bare anatase TiO2(001), etch step *TiCl2 + HCl(g) → *TiCl2-Cl + H (on 1 O) (HCl splitting its H-Cl bond; once the site has reacted with 2 HCl), 1.28 nm² cell; r²SCAN+rVV10 (remark: the reference surface relaxed to a lower form; the surface is metastable, as it has a lower form); equilibrium length of the newly formed Ti-Cl bond in the optimized product structure: 2.26 Å